First-principles data

Within HSE06+SOC, Hf<sub>2</sub>N<sub>2</sub>S (P-3m1, no. 164) is found to have a 900 K intrinsic carrier concentration of 7.1e+14 cm^-3. Within HSE06+SOC, Ba5Sb2O2 (P4/mmm) is found to have a 600 K intrinsic carrier concentration of 1.8e+16 cm^-3 and a 900 K intrinsic carrier concentration of 3.7e+17 cm^-3. ZnVAsO<sub>6</sub> (P-31c, no. 163) was studied in r²SCAN+SOC, where its 900 K intrinsic carrier concentration equals 3.3e+16 cm^-3. Within HSE06+SOC, SrCa<sub>2</sub>BN<sub>3</sub> (P4/mmm, no. 123) is found to have a 600 K intrinsic carrier concentration of 1.1e+16 cm^-3 and a 900 K intrinsic carrier concentration of 3.5e+17 cm^-3. Cu<sub>2</sub>InAlSe<sub>4</sub> (I-4, no. 82) was studied in r²SCAN+SOC (remark: The undoped crystal's own electrons and holes change the coefficient by 10 μV/K or more up to 10¹⁸ per cm³ at 600 K and up to 10¹⁹ at 900 K, and the second set's often at heavier doping and lower temperature too. Those values, of which some even have their sign reversed, hang on the gap, and on giving electrons and holes the same relaxation time. r2SCAN usually makes a gap too narrow. HSE06 gives these bands a gap of 1.42 eV), where its 600 K intrinsic carrier concentration equals 4.2e+16 cm^-3 and its 900 K intrinsic carrier concentration equals 7.8e+17 cm^-3. Within r²SCAN+SOC, orthorhombic OsB<sub>2</sub> (Pmmn, no. 59) (remark: The undoped crystal's own electrons and holes change the coefficient by 10 μV/K or more up to 10²¹ per cm³ at 300 K, up to 10²¹ at 600 K and up to 10²¹ at 900 K, and the second set's often at heavier doping and lower temperature too. Those values, of which some even have their sign reversed, hang on the overlap, and on giving electrons and holes the same relaxation time. r2SCAN can close a real gap. HSE06 gives these bands no gap) is found to have a 300 K intrinsic carrier concentration of 4.6e+21 cm^-3, a 600 K intrinsic carrier concentration of 4.6e+21 cm^-3 and a 900 K intrinsic carrier concentration of 4.7e+21 cm^-3. Ca<sub>2</sub>Bi (I4/mmm, no. 139) was studied in r²SCAN+SOC (remark: The undoped crystal's own electrons and holes change the coefficient by 10 μV/K or more up to 10¹⁹ per cm³ at 300 K, up to 10²⁰ at 600 K and up to 10²¹ at 900 K, and the second set's often at heavier doping and lower temperature too. Those values, of which some even have their sign reversed, hang on the gap, and on giving electrons and holes the same relaxation time. r2SCAN usually makes a gap too narrow. HSE06 gives these bands a gap of 0.44 eV), where its 300 K intrinsic carrier concentration equals 5.8e+18 cm^-3, its 600 K intrinsic carrier concentration equals 5.9e+19 cm^-3 and its 900 K intrinsic carrier concentration equals 1.6e+20 cm^-3. Within HSE06+SOC, SrCuScSe<sub>3</sub> (P2<sub>1</sub>/m, no. 11) is found to have a 600 K intrinsic carrier concentration of 4.5e+14 cm^-3 and a 900 K intrinsic carrier concentration of 4.8e+16 cm^-3. La<sub>2</sub>AgP<sub>2</sub>O (C2/m, no. 12) was studied in HSE06+SOC, where its 300 K intrinsic carrier concentration equals 3.4e+14 cm^-3, its 600 K intrinsic carrier concentration equals 2.4e+17 cm^-3 and its 900 K intrinsic carrier concentration equals 2.9e+18 cm^-3. Within r²SCAN+SOC, LiNbO3-type PbZnO<sub>3</sub> (remark: The undoped crystal's own electrons and holes change the coefficient by 10 μV/K or more up to 10¹⁹ per cm³ at 300 K, up to 10²⁰ at 600 K and up to 10²¹ at 900 K, and the second set's often at heavier doping and lower temperature too. Those values, of which some even have their sign reversed, hang on the gap, and on giving electrons and holes the same relaxation time. r2SCAN usually makes a gap too narrow. HSE06 gives these bands a gap of 1.19 eV) is found to have a 300 K intrinsic carrier concentration of 2.9e+17 cm^-3, a 600 K intrinsic carrier concentration of 7.5e+18 cm^-3 and a 900 K intrinsic carrier concentration of 2.7e+19 cm^-3. Within HSE06+SOC, AgZnGaTe3 (Cm) is found to have a 600 K intrinsic carrier concentration of 3.9e+15 cm^-3 and a 900 K intrinsic carrier concentration of 1.6e+17 cm^-3. Li<sub>2</sub>Sb (P-62c, no. 190) was studied in r²SCAN+SOC (remark: The undoped crystal's own electrons and holes change the coefficient by 10 μV/K or more up to 10²¹ per cm³ at 300 K, up to 10²¹ at 600 K and up to 10²¹ at 900 K, and the second set's often at heavier doping and lower temperature too. Those values, of which some even have their sign reversed, hang on the overlap, and on giving electrons and holes the same relaxation time. r2SCAN can close a real gap. HSE06 gives these bands no gap), where its 300 K intrinsic carrier concentration equals 8.6e+20 cm^-3, its 600 K intrinsic carrier concentration equals 8.7e+20 cm^-3 and its 900 K intrinsic carrier concentration equals 9.2e+20 cm^-3. Within r²SCAN+SOC, Cu2CdSiTeSe3 (Cm) (remark: The undoped crystal's own electrons and holes change the coefficient by 10 μV/K or more up to 10¹⁸ per cm³ at 600 K and up to 10¹⁹ at 900 K, and the second set's often at heavier doping and lower temperature too. Those values, of which some even have their sign reversed, hang on the gap, and on giving electrons and holes the same relaxation time. r2SCAN usually makes a gap too narrow. HSE06 gives these bands a gap of 1.28 eV) is found to have a 600 K intrinsic carrier concentration of 3.5e+16 cm^-3 and a 900 K intrinsic carrier concentration of 6.7e+17 cm^-3. Cu2ZnTiS4 (I-42m) was studied in r²SCAN+SOC (remark: The undoped crystal's own electrons and holes change the coefficient by 10 μV/K or more up to 10¹⁸ per cm³ at 600 K and up to 10¹⁹ at 900 K, and the second set's often at heavier doping and lower temperature too. Those values, of which some even have their sign reversed, hang on the gap, and on giving electrons and holes the same relaxation time. r2SCAN usually makes a gap too narrow. HSE06 gives these bands a gap of 1.64 eV), where its 600 K intrinsic carrier concentration equals 2.2e+17 cm^-3 and its 900 K intrinsic carrier concentration equals 5e+18 cm^-3. Within HSE06+SOC, PbHfS<sub>3</sub> (Pnma, no. 62) is found to have a 900 K intrinsic carrier concentration of 6.3e+14 cm^-3. Within r²SCAN+SOC, PdSb2S4 (P21/c) (remark: The undoped crystal's own electrons and holes change the coefficient by 10 μV/K or more up to 10¹⁹ per cm³ at 900 K, and the second set's often at heavier doping and lower temperature too. Those values hang on the gap, and on giving electrons and holes the same relaxation time. r2SCAN usually makes a gap too narrow. HSE06 gives these bands a gap of 1.40 eV) is found to have a 600 K intrinsic carrier concentration of 4.6e+16 cm^-3 and a 900 K intrinsic carrier concentration of 1.3e+18 cm^-3. Ga<sub>7</sub>Te<sub>10</sub> (R32, no. 155) was studied in r²SCAN+SOC (remark: The undoped crystal's own electrons and holes change the coefficient by 10 μV/K or more up to 10¹⁹ per cm³ at 900 K, and the second set's often at heavier doping and lower temperature too. Those values hang on the gap, and on giving electrons and holes the same relaxation time. r2SCAN usually makes a gap too narrow. In the DFT code and without spin-orbit coupling, HSE06 gives these bands a gap of 1.58 eV), where its 600 K intrinsic carrier concentration equals 1.3e+16 cm^-3 and its 900 K intrinsic carrier concentration equals 6.8e+17 cm^-3. Within r²SCAN+SOC, Cu3AsSe2S2 (C2) (remark: The undoped crystal's own electrons and holes change the coefficient by 10 μV/K or more up to 10²¹ per cm³ at 300 K, up to 10²¹ at 600 K and up to 10²¹ at 900 K, and the second set's often at heavier doping and lower temperature too. Those values hang on the overlap, and on giving electrons and holes the same relaxation time. r2SCAN can close a real gap. HSE06 gives these bands a gap of 0.21 eV) is found to have a 300 K intrinsic carrier concentration of 3e+20 cm^-3, a 600 K intrinsic carrier concentration of 3.8e+20 cm^-3 and a 900 K intrinsic carrier concentration of 5.2e+20 cm^-3. CrP<sub>2</sub> (C2/m, no. 12) was studied in HSE06+SOC, where its 300 K intrinsic carrier concentration equals 8.8e+20 cm^-3, its 600 K intrinsic carrier concentration equals 9.1e+20 cm^-3 and its 900 K intrinsic carrier concentration equals 9.7e+20 cm^-3. Within r²SCAN+SOC, LaAg3S3 (R-3) is found to have a 900 K intrinsic carrier concentration of 4e+15 cm^-3. Within r²SCAN+SOC, SrZnSb2 (Pnma) (remark: The undoped crystal's own electrons and holes change the coefficient by 10 μV/K or more up to 10²⁰ per cm³ at 300 K, up to 10²⁰ at 600 K and up to 10²¹ at 900 K, and the second set's often at heavier doping and lower temperature too. Those values, of which some even have their sign reversed, hang on the overlap, and on giving electrons and holes the same relaxation time. r2SCAN can close a real gap. HSE06 gives these bands no gap) is found to have a 300 K intrinsic carrier concentration of 3.8e+19 cm^-3, a 600 K intrinsic carrier concentration of 7.8e+19 cm^-3 and a 900 K intrinsic carrier concentration of 1.4e+20 cm^-3. Within HSE06+SOC, Ba<sub>3</sub>SrGe<sub>2</sub> (Ibam, no. 72) is found to have a 300 K intrinsic carrier concentration of 3.8e+16 cm^-3, a 600 K intrinsic carrier concentration of 1.5e+18 cm^-3 and a 900 K intrinsic carrier concentration of 8e+18 cm^-3. GeRuS (Pmn2<sub>1</sub>, no. 31) was studied in r²SCAN+SOC (remark: The undoped crystal's own electrons and holes change the coefficient by 10 μV/K or more up to 10¹⁸ per cm³ at 600 K and up to 10¹⁹ at 900 K, and the second set's often at heavier doping and lower temperature too. Those values, of which some even have their sign reversed, hang on the gap, and on giving electrons and holes the same relaxation time. r2SCAN usually makes a gap too narrow. HSE06 gives these bands a gap of 1.34 eV), where its 600 K intrinsic carrier concentration equals 2.2e+17 cm^-3 and its 900 K intrinsic carrier concentration equals 4.9e+18 cm^-3. CaCdPb (P-62m, no. 189) was studied in HSE06+SOC, where its 300 K intrinsic carrier concentration equals 5.6e+20 cm^-3, its 600 K intrinsic carrier concentration equals 5.7e+20 cm^-3 and its 900 K intrinsic carrier concentration equals 6e+20 cm^-3.